According to r2SCAN meta-GGA, the (001) surface of Sr4In2N (space group I41/amd) has a surface energy of 0.65 J/m².